Calculations on the (010) face of ordered Hf₀.₅Ti₀.₅Si₂ (#38) (7.2 Å thick) with DFT (PBEsol) yield a density of states within about 0.2 eV of the Fermi energy of 0.660 states/eV per atom.